potassium nickel fluoride K2Ni3F8 in C2/m, No. 12 by r2SCAN+U => minimum Ni–F interatomic distance 1.99 Å, minimum K–F interatomic distance 2.53 Å
Sr2CuO2(CO3) in I-42m, No. 121 by r2SCAN+U => TC 276 K, mean-field transition temperature TMF 651 K, ΘCW -651 K, bandwidth of spin-wave excitations 440 meV